Computed values

compound & space group & theory & formation energy from the elements [eV/atom] & lab value \\
\hline
Re4 Si1 V3 & No. 229 & r2SCAN & -0.38 & - \\
I1 Ir2 La2 & No. 187 & r2SCAN & -1.13 & - \\
Zr2B2S & P63/mmc & r2SCAN+rVV10 & -1.31 & - \\
Cs3NaSe2 & Cmcm & r2SCAN & -1.20 & - \\
C2 Cl2 Nb4 S1 & No. 160 & r2SCAN+rVV10 & -1.13 & - \\
La2CoNiGa & Imm2 & r2SCAN & -0.30 & - \\
K1 Na2 Sb1 & No. 225 & r2SCAN & -0.59 & - \\
Br3 Cs1 Zn1 & No. 160 & r2SCAN & -1.44 & - \\
Ca1 Li2 N2 & No. 139 & r2SCAN & -0.44 & - \\
K2PdBi & Cmcm & r2SCAN+rVV10 & -0.32 & - \\
hexagonal lanthanum hydroxide & No. 176 & HSE06 & -2.02 & formation enthalpy -1410 kJ/mol (298.15 K) \\
O3 Po1 Sr1 & No. 161 & HSE06 & -1.77 & - \\
La1 Ru4 Y1 & No. 216 & r2SCAN & -0.16 & - \\
Ca2 Ge1 Pd2 & No. 43 & r2SCAN & -0.82 & - \\
Ag1 Ba1 Cu1 & No. 187 & r2SCAN & -0.12 & - \\
BiTe2O5Cl & P4/mmm & r2SCAN+rVV10 & -1.10 & - \\